Ti2RuFeO6 (space group R3) was studied in PET-OMat-S (machine-learned potential), where its elastic stiffness coefficient c11 equals 133.3 GPa, its elastic stiffness coefficient c12 equals 120.5 GPa, its elastic stiffness coefficient c13 equals 101.7 GPa, its elastic stiffness coefficient c33 equals 195.1 GPa and its elastic stiffness coefficient c44 equals 16.01 GPa.